{"formula": "Zr3AgBa4O12", "sg": "No. 229", "xc": "r2SCAN meta-GGA", "nearest neighbours (Zr–O) [Å]": 2.08, "nearest neighbours (Ag–O) [Å]": 2.10, "nearest neighbours (Ba–O) [Å]": 2.96}
{"formula": "KHgPd2F8", "sg": "P-1", "xc": "r2SCAN meta-GGA", "nearest neighbours (Pd–F) [Å]": 1.92, "nearest neighbours (Hg–F) [Å]": 2.27, "nearest neighbours (K–F) [Å]": 2.61}
{"formula": "C12H16FeN2O8", "sg": "P-1", "xc": "r²SCAN+rVV10", "nearest neighbours (H–O) [Å]": 0.98, "nearest neighbours (H–C) [Å]": 1.08, "nearest neighbours (C–O) [Å]": 1.26, "nearest neighbours (N–C) [Å]": 1.34, "nearest neighbours (C–C) [Å]": 1.38, "nearest neighbours (Fe–O) [Å]": 2.10}
{"formula": "PtPdSr5", "sg": "No. 11", "xc": "r2SCAN meta-GGA", "nearest neighbours (Sr–Pt) [Å]": 3.02, "nearest neighbours (Sr–Pd) [Å]": 3.08}
{"formula": "Zn3AuAg4Ba2", "sg": "No. 115", "xc": "r2SCAN meta-GGA", "nearest neighbours (Ag–Zn) [Å]": 2.63, "nearest neighbours (Ag–Au) [Å]": 2.77, "nearest neighbours (Ba–Au) [Å]": 3.49}
{"formula": "Fe5MnHf6", "sg": "No. 71", "xc": "r2SCAN meta-GGA", "nearest neighbours (Hf–Fe) [Å]": 2.70, "nearest neighbours (Hf–Mn) [Å]": 2.70}
{"formula": "PdCo2Se6", "sg": "No. 12", "xc": "r²SCAN+rVV10", "nearest neighbours (Co–Se) [Å]": 2.35, "nearest neighbours (Pd–Se) [Å]": 2.49}
{"formula": "MoAs2", "sg": "No. 12", "xc": "r2SCAN meta-GGA", "nearest neighbours (As–As) [Å]": 2.44, "nearest neighbours (Mo–As) [Å]": 2.58}
{"formula": "AmAgKTe3", "sg": "No. 63", "xc": "r²SCAN+rVV10", "nearest neighbours (Ag–Te) [Å]": 2.76, "nearest neighbours (Am–Te) [Å]": 3.09, "nearest neighbours (K–Te) [Å]": 3.52}
{"formula": "In2Ca5As", "sg": "No. 140", "xc": "r2SCAN meta-GGA", "nearest neighbours (In–In) [Å]": 2.85, "nearest neighbours (Ca–In) [Å]": 3.09, "nearest neighbours (Ca–As) [Å]": 3.29}
{"formula": "ZnPt6Zr", "sg": "No. 123", "xc": "r2SCAN meta-GGA", "nearest neighbours (Pt–Pt) [Å]": 2.76, "nearest neighbours (Pt–Zn) [Å]": 2.76, "nearest neighbours (Zr–Pt) [Å]": 2.82}
{"formula": "GaCuRh2", "sg": "No. 123", "xc": "r2SCAN meta-GGA", "nearest neighbours (Rh–Cu) [Å]": 2.57, "nearest neighbours (Rh–Ga) [Å]": 2.57}
{"formula": "CuSbOS", "sg": "No. 57", "xc": "r2SCAN meta-GGA", "nearest neighbours (Sb–O) [Å]": 2.06, "nearest neighbours (Cu–S) [Å]": 2.22}
{"formula": "GaCo2Sr", "sg": "No. 194", "xc": "r2SCAN meta-GGA", "nearest neighbours (Co–Ga) [Å]": 2.41, "nearest neighbours (Sr–Co) [Å]": 2.89}
{"formula": "MoNbB", "sg": "No. 63", "xc": "r2SCAN meta-GGA", "nearest neighbours (B–B) [Å]": 1.88, "nearest neighbours (Nb–B) [Å]": 2.40, "nearest neighbours (Mo–B) [Å]": 2.50}
{"formula": "Sn3Ca5Sr2N2", "sg": "No. 65", "xc": "r2SCAN meta-GGA", "nearest neighbours (Ca–N) [Å]": 2.25, "nearest neighbours (Sr–N) [Å]": 2.60, "nearest neighbours (Sn–Sn) [Å]": 3.11, "nearest neighbours (Sr–Sn) [Å]": 3.40}
{"formula": "B2H6Br2", "sg": "No. 2", "xc": "r²SCAN+rVV10", "nearest neighbours (H–H) [Å]": 0.75, "nearest neighbours (B–H) [Å]": 1.18, "nearest neighbours (B–Br) [Å]": 1.94}
{"formula": "AuAcSi", "sg": "No. 194", "xc": "r2SCAN meta-GGA", "nearest neighbours (Au–Si) [Å]": 2.57, "nearest neighbours (Ac–Au) [Å]": 3.39}
{"formula": "CuMgMn3O8", "sg": "C2/m", "xc": "r²SCAN+U", "nearest neighbours (Mn–O) [Å]": 1.90, "nearest neighbours (Cu–O) [Å]": 1.97, "nearest neighbours (Mg–O) [Å]": 2.05}
{"formula": "HfAgTlSeS2", "sg": "No. 11", "xc": "r2SCAN meta-GGA", "nearest neighbours (Ag–S) [Å]": 2.49, "nearest neighbours (Hf–S) [Å]": 2.57, "nearest neighbours (Hf–Se) [Å]": 2.65, "nearest neighbours (Tl–S) [Å]": 3.22}
{"formula": "Ba3TeO6", "sg": "No. 225", "xc": "r2SCAN meta-GGA", "nearest neighbours (Te–O) [Å]": 1.93, "nearest neighbours (Ba–O) [Å]": 2.49}
{"formula": "GaPd8", "sg": "No. 139", "xc": "r2SCAN meta-GGA", "nearest neighbours (Pd–Pd) [Å]": 2.71, "nearest neighbours (Pd–Ga) [Å]": 2.73}
{"formula": "AlCu5Ni6", "sg": "No. 71", "xc": "r2SCAN meta-GGA", "nearest neighbours (Ni–Cu) [Å]": 2.46, "nearest neighbours (Ni–Al) [Å]": 2.47}
{"formula": "SnIrNiZr", "sg": "No. 216", "xc": "r2SCAN meta-GGA", "nearest neighbours (Ni–Sn) [Å]": 2.78, "nearest neighbours (Zr–Ir) [Å]": 2.78, "nearest neighbours (Zr–Ni) [Å]": 2.78}
{"formula": "SbPO4", "sg": "No. 63", "xc": "r2SCAN meta-GGA", "nearest neighbours (P–O) [Å]": 1.52, "nearest neighbours (Sb–O) [Å]": 2.14}
{"formula": "AlCa3O", "sg": "No. 221", "xc": "r2SCAN meta-GGA", "nearest neighbours (Ca–O) [Å]": 2.41, "nearest neighbours (Ca–Al) [Å]": 3.41}
{"formula": "Sn2Sc4C", "sg": "No. 139", "xc": "r2SCAN meta-GGA", "nearest neighbours (Sc–C) [Å]": 2.23, "nearest neighbours (Sc–Sn) [Å]": 3.02}
{"formula": "C15H13Br2ClN2O3", "sg": "P-1", "xc": "r²SCAN+rVV10", "nearest neighbours (C–Cl) [Å]": 1.74, "nearest neighbours (C–Br) [Å]": 1.89}
{"formula": "Pb2Cs2Cl5F", "sg": "No. 38", "xc": "r²SCAN+rVV10", "nearest neighbours (Pb–F) [Å]": 2.36, "nearest neighbours (Pb–Cl) [Å]": 2.79, "nearest neighbours (Cs–F) [Å]": 3.39, "nearest neighbours (Cs–Cl) [Å]": 3.53}
{"formula": "SnAuSr4", "sg": "No. 15", "xc": "r2SCAN meta-GGA", "nearest neighbours (Sr–Au) [Å]": 3.18, "nearest neighbours (Sr–Sn) [Å]": 3.41}
{"formula": "In2BaTe4", "sg": "No. 125", "xc": "r²SCAN+rVV10", "nearest neighbours (In–Te) [Å]": 2.82, "nearest neighbours (Ba–Te) [Å]": 3.62}
{"formula": "Bi2AuPd", "sg": "No. 164", "xc": "r2SCAN meta-GGA", "nearest neighbours (Pd–Au) [Å]": 2.82, "nearest neighbours (Pd–Bi) [Å]": 2.87}